First-principles data

In4GaSb5 (space group Imm2) | PET-OMAD-S (machine-learned potential) | formation energy -0.08 eV/atom
RbLaSSe (space group R3m, no. 160) | DFT-PBEsol | formation energy -1.84 eV/atom
NbTa3Ru2 (space group Amm2, no. 38) | DFT-r2SCAN | formation energy -0.32 eV/atom
Na2Cu2ZrS4 (space group C2/m, no. 12) | DFT-r2SCAN | formation energy -1.24 eV/atom
LaPt4Pd (space group P-6m2) | SG4 | formation energy -0.70 eV/atom
MgYScAl (space group F-43m, no. 216) | DFT-r2SCAN | formation energy -0.32 eV/atom
Mg2HgZn3Te6 (space group P3m1, no. 156) | DFT (LDA) | formation energy -0.40 eV/atom
Rh2Ni3 (space group Immm, no. 71) | DFT-PBEsol | formation energy 0.06 eV/atom
Sr2SCl2 (space group R-3m, no. 166) | PET-OMAD-S+D3(BJ) (machine-learned potential) | formation energy -2.50 eV/atom
Ba2Ir2CoRhB4 (space group C222, no. 21) | optB88-vdW | formation energy -0.48 eV/atom
ScMo2Si2 (space group P4/mbm, no. 127) | DFT-r2SCAN | formation energy -0.51 eV/atom
ScGeSb (space group P4/nmm, no. 129) | TM | formation energy -0.62 eV/atom
stannite Ag2CdSnS4 | DFT-PBEsol | formation energy -0.36 eV/atom [measured: Ag2CdSnS4 (phase not stated): formation enthalpy -383.3 kJ/mol (298 K)]
Y3CuSi2Al3 (space group P-62m, no. 189) | BLYP | formation energy -0.61 eV/atom
La3P2Te (space group Immm) | MACE-MPA-0 (machine-learned potential) | formation energy -1.63 eV/atom
Hg4SeTe3 (space group P3m1, no. 156) | DFT-HSE06 | formation energy -0.27 eV/atom
AgHg2GaTe4 (space group I-42m, no. 121) | AM05 | formation energy -0.21 eV/atom
BaSr4N2Te2 (space group C2/m) | PBEsol+D3 (remark: doubtful: it relaxed to a cell whose proportions differ from the given one's by over 8%) | formation energy -1.25 eV/atom
MgPt2Al (space group I4/mmm) | SCAN+rVV10 | formation energy -1.18 eV/atom
Mg4ZnO5 (space group R3m) | DFT-PBEsol | formation energy -2.39 eV/atom
KLiZnO2 (space group P3m1, no. 156) | TM | formation energy -1.55 eV/atom
Au7Cu (space group Fmmm, no. 69) | PET-OMAD-S (machine-learned potential) | formation energy 0.00 eV/atom
CaRhNiGa2 (space group I-4m2, no. 119) | AM05 | formation energy -0.54 eV/atom
NbW5Mo2 (space group I4/mmm) | PET-OMAD-S (machine-learned potential) | formation energy -0.02 eV/atom